{"compound": "B4PAs2Sb", "space_group": "No. 25", "method": "SCAN+rVV10", "electron effective mass m* [m_e]": 0.32}
{"compound": "K4IBrCl2F4", "space_group": "No. 38", "method": "LAK", "electron effective mass m* [m_e]": 1.21}
{"compound": "Ga4TeSeS2", "space_group": "No. 8", "method": "SCAN+rVV10", "remark": "doubtful", "electron effective mass m* [m_e]": 0.19}
{"compound": "Cd3Zn3S2Te4", "space_group": "No. 8", "method": "r2SCAN+D3(BJ)-ATM", "electron effective mass m* [m_e]": 0.13}
{"compound": "Mg5SSeTe3", "space_group": "No. 160", "method": "SCAN+rVV10", "electron effective mass m* [m_e]": 0.24}
{"compound": "BaSrCd2O2S2", "space_group": "No. 156", "method": "MVS", "electron effective mass m* [m_e]": 0.29}
{"compound": "NaAlHf2O6", "space_group": "R3", "method": "DFT (PBEsol)", "remark": "doubtful", "electron effective mass m* [m_e]": 0.58}
{"compound": "Ba2PbSrO4", "space_group": "No. 65", "method": "MS0", "electron effective mass m* [m_e]": 0.58}
{"compound": "BeHgZn2S4", "space_group": "I-42m", "method": "EV93", "electron effective mass m* [m_e]": 0.27}
{"compound": "Zn2SnTeSe3", "space_group": "No. 8", "method": "DFT (r2SCAN)", "remark": "doubtful", "electron effective mass m* [m_e]": 0.13}
{"compound": "PbCdSe2", "space_group": "No. 115", "method": "MN15-L", "electron effective mass m* [m_e]": 0.59}
{"compound": "ordered BeS0.2Te0.8", "space_group": "No. 44", "method": "SCAN+rVV10", "electron effective mass m* [m_e]": 0.37}